Ba2ZnBiSb in Ima2, #46 | DFT (PBE) | mean distance from Sb to its 2 nearest neighbours 2.817 Å
Cs8Mg4Sb3AsI4 in P1 | DFT (LDA) | mean distance from Sb to its 2 nearest neighbours 2.712 Å